{"formula": "reaction Ru(Me-amd)2(CO)2(g) + 2 BH3(g) → Ru(s) + 2 BH2N(C(CH3)(NCH3))(CH3)(g) + 2 CO(g) + H2(g)", "case": "Me-amd: N,N'-dimethylacetamidinate", "xc": "rev-vdW-DF2", "remark": "this method missed its lab check, putting depositions too far uphill", "electronic reaction energy [eV]": -1.46, "reaction free energy with each gas at 1 bar (200 °C) [eV]": -2.81, "reaction free energy with each gas at 1 bar (300 °C) [eV]": -3.08, "reaction free energy with each gas at 1 bar (400 °C) [eV]": -3.34}